fcc gold, cobalt substitutional
functional: PBEsol
remark: this method missed its lab check
change in formation energy at a hydrostatic volume change of -1.5%: -88 meV
change in formation energy at a hydrostatic volume change of +1.5%: 81 meV
change in formation energy at -2% biaxial strain in the (111) plane: -98 meV
change in formation energy at +2% biaxial strain in the (111) plane: 51 meV
change in formation energy at -1% strain under uniaxial stress along [100]: -5 meV
change in formation energy at +1% strain under uniaxial stress along [100]: 3 meV

B2 NiAl (Pm-3m), Pt on Al's site
functional: PBEsol
remark: not checked against measurements
change in formation energy at a hydrostatic volume change of -1.5%: 42 meV
change in formation energy at a hydrostatic volume change of +1.5%: -38 meV
change in formation energy at -2% biaxial strain in the (001) plane: -23 meV
change in formation energy at +2% biaxial strain in the (001) plane: -94 meV
change in formation energy at -1% strain under uniaxial stress along [100]: 0 meV
change in formation energy at +1% strain under uniaxial stress along [100]: -11 meV

β-silicon nitride, substitutional osmium impurity at the silicon site, lowest-energy structure taken separately for each charge
functional: HSE06
remark: not checked against measurements
change in formation energy at a hydrostatic volume change of -1.5% (charge 0): 159 meV
change in formation energy at a hydrostatic volume change of +1.5% (charge 0): -160 meV
change in formation energy at -2% biaxial strain in the (001) plane (charge 0): 195 meV
change in formation energy at +2% biaxial strain in the (001) plane (charge 0): -262 meV
change in formation energy at -1% strain under uniaxial stress along [100] in the most favourable orientation (charge 0): -25 meV
change in formation energy at +1% strain under uniaxial stress along [100] in the most favourable orientation (charge 0): -105 meV

wurtzite GaN (P63mc), Ge on Ga's site next to a vacancy of N, in its lowest form at each charge
functional: HSE06
remark: not checked against measurements
change in formation energy at a hydrostatic volume change of -1.5% (charge 0): -23 meV
change in formation energy at a hydrostatic volume change of +1.5% (charge 0): 8 meV
change in formation energy at -2% biaxial strain in the (001) plane (charge 0): -568 meV
change in formation energy at +2% biaxial strain in the (001) plane (charge 0): 393 meV
change in formation energy at -1% strain under uniaxial stress along [100] in the most favourable orientation (charge 0): -89 meV
change in formation energy at +1% strain under uniaxial stress along [100] in the most favourable orientation (charge 0): 76 meV

HfO2 (Pca21), Al on Hf's site next to F on O's site, in its lowest form at each charge
functional: HSE06
remark: not checked against measurements
change in formation energy at a hydrostatic volume change of -1.5% (charge 0): -45 meV
change in formation energy at a hydrostatic volume change of +1.5% (charge 0): 23 meV
change in formation energy at -2% biaxial strain in the (001) plane (charge 0): -151 meV
change in formation energy at +2% biaxial strain in the (001) plane (charge 0): -28 meV
change in formation energy at -1% strain under uniaxial stress along [100] (charge 0): 20 meV
change in formation energy at +1% strain under uniaxial stress along [100] (charge 0): -38 meV

wurtzite zinc(II) oxide, substitutional carbon impurity at the oxygen site, lowest-energy structure taken separately for each charge
functional: HSE06
remark: not checked against measurements
change in formation energy at a hydrostatic volume change of -1.5% (charge 0): 43 meV
change in formation energy at a hydrostatic volume change of +1.5% (charge 0): -44 meV
change in formation energy at +2% biaxial strain in the (001) plane (charge 0): -96 meV
change in formation energy at -1% strain under uniaxial stress along [100] in the most favourable orientation (charge 0): -18 meV
change in formation energy at +1% strain under uniaxial stress along [100] in the most favourable orientation (charge 0): -29 meV

beta-Ga2O3 (C2/m), vacancy of Ga next to interstitial H, in its lowest form at each charge
functional: HSE06
remark: not checked against measurements
change in formation energy at a hydrostatic volume change of -1.5% (charge -2, Fermi level at the valence band top): -9 meV
change in formation energy at a hydrostatic volume change of +1.5% (charge -2, Fermi level at the valence band top): -11 meV
change in formation energy at -2% biaxial strain in the (001) plane (charge -2, Fermi level at the valence band top): -364 meV
change in formation energy at +2% biaxial strain in the (001) plane (charge -2, Fermi level at the valence band top): 56 meV
change in formation energy at -1% strain under uniaxial stress along [100] (charge -2, Fermi level at the valence band top): 53 meV
change in formation energy at +1% strain under uniaxial stress along [100] (charge -2, Fermi level at the valence band top): -61 meV

monoclinic ZrO2 (P21/c), Se on O's site, in its lowest form at each charge
functional: HSE06
remark: not checked against measurements
change in formation energy at a hydrostatic volume change of -1.5% (charge 0): 106 meV
change in formation energy at a hydrostatic volume change of +1.5% (charge 0): -133 meV
change in formation energy at -2% biaxial strain in the (001) plane (charge 0): 764 meV
change in formation energy at +2% biaxial strain in the (001) plane (charge 0): -663 meV
change in formation energy at -1% strain under uniaxial stress along [100] (charge 0): 14 meV
change in formation energy at +1% strain under uniaxial stress along [100] (charge 0): -26 meV

ZrSiO4 (I41/amd), vacancy of O next to a vacancy of Si, in its lowest form at each charge
functional: HSE06
remark: not checked against measurements
change in formation energy at a hydrostatic volume change of -1.5% (charge -2, Fermi level at the valence band top): 122 meV
change in formation energy at a hydrostatic volume change of +1.5% (charge -2, Fermi level at the valence band top): -159 meV
change in formation energy at -2% biaxial strain in the (001) plane (charge -2, Fermi level at the valence band top): 129 meV
change in formation energy at +2% biaxial strain in the (001) plane (charge -2, Fermi level at the valence band top): -287 meV
change in formation energy at -1% strain under uniaxial stress along [100] in the most favourable orientation (charge -2, Fermi level at the valence band top): -2 meV
change in formation energy at +1% strain under uniaxial stress along [100] in the most favourable orientation (charge -2, Fermi level at the valence band top): -100 meV

c-boron arsenide, boron vacancy neighboring an interstitial hydrogen atom, lowest-energy structure taken separately for each charge
functional: HSE06
remark: not checked against measurements
change in formation energy at a hydrostatic volume change of -1.5% (charge -1, Fermi level at the valence band top): 16 meV
change in formation energy at a hydrostatic volume change of +1.5% (charge -1, Fermi level at the valence band top): -28 meV
change in formation energy at -2% biaxial strain in the (001) plane in the most favourable orientation (charge -1, Fermi level at the valence band top): -240 meV
change in formation energy at -1% strain under uniaxial stress along [110] in the most favourable orientation (charge -1, Fermi level at the valence band top): -132 meV
change in formation energy at +1% strain under uniaxial stress along [110] in the most favourable orientation (charge -1, Fermi level at the valence band top): -87 meV

ε-cobalt monosilicide, substitutional gallium impurity at the silicon site
functional: PBEsol
remark: not checked against measurements
change in formation energy at a hydrostatic volume change of -1.5%: 66 meV
change in formation energy at a hydrostatic volume change of +1.5%: -65 meV
change in formation energy at -2% biaxial strain in the (001) plane: 114 meV
change in formation energy at +2% biaxial strain in the (001) plane: -99 meV
change in formation energy at -1% strain under uniaxial stress along [100]: 20 meV
change in formation energy at +1% strain under uniaxial stress along [100]: -18 meV

diamond-cubic germanium (Fd-3m, No. 227), aluminum substitutional, lowest-energy structure taken separately for each charge
functional: HSE06
change in formation energy at a hydrostatic volume change of -1.5% (charge -1, Fermi level at the valence band top): 18 meV
change in formation energy at a hydrostatic volume change of +1.5% (charge -1, Fermi level at the valence band top): -18 meV
change in formation energy at -2% biaxial strain in the (001) plane (charge -1, Fermi level at the valence band top): -73 meV
change in formation energy at +2% biaxial strain in the (001) plane (charge -1, Fermi level at the valence band top): -213 meV
change in formation energy at -1% strain under uniaxial stress along [110] (charge -1, Fermi level at the valence band top): -61 meV
change in formation energy at +1% strain under uniaxial stress along [110] (charge -1, Fermi level at the valence band top): -52 meV

hexagonal La2O3 (P-3m1), N on O's site next to a vacancy of O, in its lowest form at each charge
functional: HSE06
remark: not checked against measurements
change in formation energy at a hydrostatic volume change of -1.5% (charge -1, Fermi level at the valence band top): 111 meV
change in formation energy at a hydrostatic volume change of +1.5% (charge -1, Fermi level at the valence band top): -119 meV
change in formation energy at -2% biaxial strain in the (001) plane (charge -1, Fermi level at the valence band top): 199 meV
change in formation energy at +2% biaxial strain in the (001) plane (charge -1, Fermi level at the valence band top): -323 meV
change in formation energy at -1% strain under uniaxial stress along [100] in the most favourable orientation (charge -1, Fermi level at the valence band top): -12 meV
change in formation energy at +1% strain under uniaxial stress along [100] in the most favourable orientation (charge -1, Fermi level at the valence band top): -35 meV

zinc-blende SiGe, substitutional antimony impurity at the silicon site neighboring an interstitial fluorine atom, ordered alloy, lowest-energy configuration for each charge state
functional: HSE06
remark: not checked against measurements
change in formation energy at a hydrostatic volume change of -1.5% (charge 0): 149 meV
change in formation energy at a hydrostatic volume change of +1.5% (charge 0): -144 meV
change in formation energy at -2% biaxial strain in the (001) plane in the most favourable orientation (charge 0): 256 meV
change in formation energy at +2% biaxial strain in the (001) plane in the most favourable orientation (charge 0): -250 meV
change in formation energy at -1% strain under uniaxial stress along [110] in the most favourable orientation (charge 0): 47 meV
change in formation energy at +1% strain under uniaxial stress along [110] in the most favourable orientation (charge 0): -74 meV

InGaZnO4 (P2/m), Sn on Ga's site next to interstitial F, with its cations ordered, in its lowest form at each charge
functional: HSE06
remark: not checked against measurements
change in formation energy at a hydrostatic volume change of -1.5% (charge 0): 230 meV
change in formation energy at a hydrostatic volume change of +1.5% (charge 0): -228 meV
change in formation energy at -2% biaxial strain in the (001) plane (charge 0): 384 meV
change in formation energy at +2% biaxial strain in the (001) plane (charge 0): -365 meV
change in formation energy at -1% strain under uniaxial stress along [100] (charge 0): 58 meV
change in formation energy at +1% strain under uniaxial stress along [100] (charge 0): -56 meV

wurtzite aluminum nitride, substitutional oxygen impurity at the nitrogen site neighboring an aluminum vacancy, lowest-energy structure taken separately for each charge
functional: HSE06
remark: not checked against measurements
change in formation energy at a hydrostatic volume change of -1.5% (charge -2, Fermi level at the valence band top): 64 meV
change in formation energy at a hydrostatic volume change of +1.5% (charge -2, Fermi level at the valence band top): -78 meV
change in formation energy at -2% biaxial strain in the (001) plane (charge -2, Fermi level at the valence band top): 543 meV
change in formation energy at +2% biaxial strain in the (001) plane (charge -2, Fermi level at the valence band top): -714 meV
change in formation energy at -1% strain under uniaxial stress along [100] in the most favourable orientation (charge -2, Fermi level at the valence band top): 103 meV
change in formation energy at +1% strain under uniaxial stress along [100] in the most favourable orientation (charge -2, Fermi level at the valence band top): -131 meV

bcc tantalum metal, vanadium substitutional
functional: PBEsol
remark: this method missed its lab check
change in formation energy at a hydrostatic volume change of -1.5%: -83 meV
change in formation energy at a hydrostatic volume change of +1.5%: 79 meV
change in formation energy at -2% biaxial strain in the (110) plane: -125 meV
change in formation energy at +2% biaxial strain in the (110) plane: 84 meV
change in formation energy at -1% strain under uniaxial stress along [100]: -16 meV
change in formation energy at +1% strain under uniaxial stress along [100]: 13 meV

rock-salt TaC (Fm-3m), Mo on Ta's site
functional: PBEsol
remark: not checked against measurements
change in formation energy at a hydrostatic volume change of -1.5%: -47 meV
change in formation energy at a hydrostatic volume change of +1.5%: 45 meV
change in formation energy at -2% biaxial strain in the (001) plane: -124 meV
change in formation energy at +2% biaxial strain in the (001) plane: 84 meV
change in formation energy at -1% strain under uniaxial stress along [100]: -23 meV
change in formation energy at +1% strain under uniaxial stress along [100]: 20 meV

α-quartz silicon dioxide, substitutional arsenic impurity at the oxygen site, lowest-energy structure taken separately for each charge
functional: HSE06
remark: the spin is unsure; not checked against measurements
change in formation energy at a hydrostatic volume change of -1.5% (charge +1, Fermi level at the valence band top): 53 meV
change in formation energy at a hydrostatic volume change of +1.5% (charge +1, Fermi level at the valence band top): -38 meV
change in formation energy at -2% biaxial strain in the (001) plane (charge +1, Fermi level at the valence band top): 113 meV
change in formation energy at +2% biaxial strain in the (001) plane (charge +1, Fermi level at the valence band top): -23 meV
change in formation energy at -1% strain under uniaxial stress along [100] in the most favourable orientation (charge +1, Fermi level at the valence band top): -18 meV
change in formation energy at +1% strain under uniaxial stress along [100] in the most favourable orientation (charge +1, Fermi level at the valence band top): -76 meV

diamond cubic silicon (Fd-3m, No. 227), boron–vacancy pair, lowest-energy structure taken separately for each charge
functional: HSE06
remark: the spin is unsure
change in formation energy at a hydrostatic volume change of -1.5% (charge -1, Fermi level at the valence band top): -208 meV
change in formation energy at a hydrostatic volume change of +1.5% (charge -1, Fermi level at the valence band top): 178 meV
change in formation energy at -2% biaxial strain in the (001) plane in the most favourable orientation (charge -1, Fermi level at the valence band top): -513 meV
change in formation energy at +2% biaxial strain in the (001) plane in the most favourable orientation (charge -1, Fermi level at the valence band top): 73 meV
change in formation energy at -1% strain under uniaxial stress along [110] in the most favourable orientation (charge -1, Fermi level at the valence band top): -183 meV
change in formation energy at +1% strain under uniaxial stress along [110] in the most favourable orientation (charge -1, Fermi level at the valence band top): 1 meV

4H-silicon carbide, interstitial platinum atom, lowest-energy structure taken separately for each charge
functional: HSE06
remark: not checked against measurements
change in formation energy at a hydrostatic volume change of -1.5% (charge +1, Fermi level at the valence band top): 465 meV
change in formation energy at a hydrostatic volume change of +1.5% (charge +1, Fermi level at the valence band top): -450 meV
change in formation energy at -2% biaxial strain in the (001) plane (charge +1, Fermi level at the valence band top): 1361 meV
change in formation energy at +2% biaxial strain in the (001) plane (charge +1, Fermi level at the valence band top): -1087 meV
change in formation energy at -1% strain under uniaxial stress along [100] in the most favourable orientation (charge +1, Fermi level at the valence band top): 261 meV
change in formation energy at +1% strain under uniaxial stress along [100] in the most favourable orientation (charge +1, Fermi level at the valence band top): -236 meV

Al (aluminum) (Fm-3m, No. 225), molybdenum substitutional
functional: PBEsol
remark: this method missed its lab check
change in formation energy at a hydrostatic volume change of -1.5%: -38 meV
change in formation energy at a hydrostatic volume change of +1.5%: 40 meV
change in formation energy at -2% biaxial strain in the (111) plane: -59 meV
change in formation energy at +2% biaxial strain in the (111) plane: 69 meV
change in formation energy at -1% strain under uniaxial stress along [100]: -8 meV
change in formation energy at +1% strain under uniaxial stress along [100]: 10 meV

HfZrO4 (Pc), Al on Zr's site next to N on O's site, an ordered alloy, in its lowest form at each charge
functional: HSE06
remark: the supercell may bias an open shell's anisotropy; not checked against measurements
change in formation energy at a hydrostatic volume change of -1.5% (charge +3, Fermi level at the valence band top): 29 meV
change in formation energy at a hydrostatic volume change of +1.5% (charge +3, Fermi level at the valence band top): -51 meV
change in formation energy at -2% biaxial strain in the (001) plane (charge +3, Fermi level at the valence band top): 89 meV
change in formation energy at +2% biaxial strain in the (001) plane (charge +3, Fermi level at the valence band top): -210 meV
change in formation energy at -1% strain under uniaxial stress along [100] (charge +3, Fermi level at the valence band top): 60 meV
change in formation energy at +1% strain under uniaxial stress along [100] (charge +3, Fermi level at the valence band top): -55 meV

C (carbon) (Fd-3m, No. 227), titanium substitutional, lowest-energy structure taken separately for each charge
functional: HSE06
change in formation energy at a hydrostatic volume change of -1.5% (charge -1, Fermi level at the valence band top): 552 meV
change in formation energy at a hydrostatic volume change of +1.5% (charge -1, Fermi level at the valence band top): -542 meV
change in formation energy at -2% biaxial strain in the (001) plane in the most favourable orientation (charge -1, Fermi level at the valence band top): 973 meV
change in formation energy at +2% biaxial strain in the (001) plane in the most favourable orientation (charge -1, Fermi level at the valence band top): -1648 meV
change in formation energy at -1% strain under uniaxial stress along [110] in the most favourable orientation (charge -1, Fermi level at the valence band top): 214 meV
change in formation energy at +1% strain under uniaxial stress along [110] in the most favourable orientation (charge -1, Fermi level at the valence band top): -409 meV